First-principles data

* Y4Rh3Au [P4/mmm], Lu substituting for Y (13-fold site), 1 in 16: DFT-PBEsol energy of substitution -0.1 eV
* La₂NTe [Cccm]: DFT-r2SCAN unit-cell edge length a 5.887 angstrom, length of lattice vector b 13.37 angstrom, unit-cell parameter c 5.950 angstrom
* Au5In2 [C2/c]: DFT-PBEsol bulk elastic modulus 117 GPa
* Ag₃AuZn [Cm]: MS-B86bl N(E) within ~0.4 eV of E_F 0.273 states/eV per atom
* ZrS3, Cl substituting for S (3-fold site) in a sheet, 16.7% Cl: DFT-r2SCAN unit-cell edge length a 3.620 angstrom, length of lattice vector b 5.167 angstrom, distance between the outermost atomic planes 5.887 angstrom, average distance from the dopant site to its nearest neighbor 2.555 angstrom, relative change in area per atom -1.184 %
* CuAg [Cmmm], (001) surface plane, thickness t = 12.4 Å: DFT-r2SCAN N(E) within ~0.2 eV of E_F 0.306 states/eV per atom
* Cu₃Ag₂Co₃ [Cm], neutral Cu_Co center (next to 2 Ag, 4 Co and 6 Cu), 24-atom host supercell, chemical potentials taken from the elemental phases: DFT-PBEsol energy of formation -0.3 eV
* Au₂RhSc [P4/mmm], Lu_Sc center, substituted fraction x = 1/8: HISS N(E) within ~0.4 eV of E_F 0.129 states/eV per atom